crystal, symmetry, case, method, remark, vertical emission energy for radiative capture of an electron by the defect in charge state +1 [eV], vertical photoionization energy for electron emission from charge state 0 [eV]
monoclinic hafnium(IV) oxide, P2₁/c, "Nb-for-Hf substitution, N↑ − N↓ equivalent to 0 μB at q = +1 and 1 μB at q = 0", HSE, such energies were too low in their lab check, 1.03, 2.88